First-principles data

| Compound | Symmetry | System | Functional | Remark | Result | experimental value |
|---|---|---|---|---|---|---|
| YNi5 intermetallic | F-43m, #216 | nonmagnetic calculation | GGA-PBE | - | shear modulus 55 GPa; Young's modulus 146 GPa | - |
| Cs3Cu2(ClO4)Cl6 | Cm, #8 | - | r²SCAN | the magnetic order is undecided | net moment 0.12 μB per atom | - |
| cubic perovskite CsHgCl3 | - | start: HSE06 | derived from G₀W₀@HSE06 | - | widening of HSE06's gap by G0W0 0.89 eV | - |
| MnCl (manganese chloride) | P6_3/mmc, #194 | - | r²SCAN+U | - | energy of formation -0.86 eV per atom | - |
| Pd3Zn intermetallic | I4/mmm, #139 | - | r²SCAN | - | density 10.99 g/cm³; energy above competing phases 24 meV/atom; cohesive energy 3.78 eV/atom; states at Fermi level 0.56 per eV per atom | - |
| Zr2Ni9Ir intermetallic | P-4m2, #115 | - | r²SCAN | - | bulk modulus 211 GPa | - |
| CsAu3S2 | Cmcm | - | DD-r²SCANH with spin-orbit coupling | - | computed band gap 3.35 eV | - |
| LaAg3(PO4)3 | Fm-3c, #226 | - | r²SCAN | - | computed least direct gap 0.79 eV | - |
| Li2Fe5S8 (lithium iron sulfide) | I-4m2, #119 | - | r²SCAN | - | energy of formation -0.61 eV per atom | - |
| Rb3Ru2Br9 | R3m | - | r²SCAN | - | density 4.48 g/cm³; energy above competing phases 14 meV/atom; cohesive energy 3.04 eV/atom | - |
| LiNiO2 | C2/m | species: O2, start: crystal | r²SCAN | - | mass that the first step gives off as O2 4.1 % | - |
| TiTaTc | I4mm | - | r²SCAN+rVV10 | - | net moment 0.00 μB per atom | - |
| GdMgPd intermetallic | P-62m, #189 | - | r²SCAN | - | net moment 2.54 μB per atom | - |
| GdAl2 intermetallic | P6/mmm, #191 | - | GGA-PBE | - | density 5.44 g/cm³; energy above competing phases 43 meV/atom; cohesive energy 4.00 eV/atom; states at Fermi level 0.42 per eV per atom | GdAl2 (Fd-3m): density 5.689 g/cm³ (X-ray density) |
| GdCoIr2B2 (gadolinium cobalt iridium boride) | P6/mmm, #191 | - | r²SCAN | - | largest atomic moment 7.17 μB; magnetisation 1.05 T; size of the spin polarisation at Fermi level 21 % | - |
| Li2B4O7 | I4_1cd, #110 | - | r²SCAN | - | density 2.41 g/cm³; energy above competing phases 1 meV/atom; cohesive energy 6.27 eV/atom | density 2.44 g/cm³ (single crystal) |